Computed values

Formula; Symmetry; Method; Result
Sc₂NiPd; Fm3̄m; DFT (r2SCAN); "Sc 3d electron count per atom (filled states) 1.8; scandium 3d band centre (filled states only, Fermi level at zero) -2.31 eV; Ni 3d electron count per atom (filled states) 8.9; nickel 3d band centre (filled states only, Fermi level at zero) -1.92 eV; Pd 4d electron count per atom (filled states) 9.3; palladium 4d band centre (filled states only, Fermi level at zero) -3.95 eV"
SrMg₂Cu₄; I4/mcm; DFT (r2SCAN); "Cu 3d electron count per atom (filled states) 9.8; copper 3d band centre (filled states only, Fermi level at zero) -3.05 eV"
LiPbRhF₆; P3̄1c; DFT (r2SCAN); "Pb 6s electron count per atom (filled states) 1.9; Pb 6s-band center vs. VBM (occupied states) -5.65 eV; Pb 6p electron count per atom (filled states) 0.6; Pb 6p-band center vs. VBM (occupied states) -5.13 eV; Rh 4d electron count per atom (filled states) 7.1; Rh 4d-band center vs. VBM (occupied states) -1.96 eV"
La3Ga3Si2; Cmcm; DFT (r2SCAN); "La 5d electron count per atom (filled states) 2.2; lanthanum 5d band centre (filled states only, Fermi level at zero) -2.00 eV; La 4f electron count per atom (filled states) 0.1; lanthanum 4f band centre (filled states only, Fermi level at zero) -1.75 eV; Ga 4s electron count per atom (filled states) 1.1; gallium 4s band centre (filled states only, Fermi level at zero) -6.81 eV"
Ni₄Cu₅; I4/mmm; DFT (r2SCAN); "Ni 3d electron count per atom (filled states) 8.9; nickel 3d band centre (filled states only, Fermi level at zero) -1.74 eV; Cu 3d electron count per atom (filled states) 9.8; copper 3d band centre (filled states only, Fermi level at zero) -3.04 eV"
Sn₃F₈; P2₁/c; r²SCAN+rVV10; "Sn 5s electron count per atom (filled states) 1.3; Sn 5s-band center vs. VBM (occupied states) -3.42 eV; Sn 5p electron count per atom (filled states) 0.8; Sn 5p-band center vs. VBM (occupied states) -4.07 eV; F 2p electron count per atom (filled states) 5.6; F 2p-band center vs. VBM (occupied states) -3.88 eV"
HfPt₇Ge₂; I4/mmm; DFT (r2SCAN); "Hf 5d electron count per atom (filled states) 2.9; hafnium 5d band centre (filled states only, Fermi level at zero) -4.04 eV; Pt 5d electron count per atom (filled states) 9.0; platinum 5d band centre (filled states only, Fermi level at zero) -3.80 eV; Ge 4s electron count per atom (filled states) 1.4; germanium 4s band centre (filled states only, Fermi level at zero) -10.18 eV"
NdCd; Pm3̄m; DFT (r2SCAN); "Nd 5d electron count per atom (filled states) 2.6; neodymium 5d band centre (filled states only, Fermi level at zero) -1.39 eV; Cd 4d electron count per atom (filled states) 9.9; cadmium 4d band centre (filled states only, Fermi level at zero) -8.92 eV"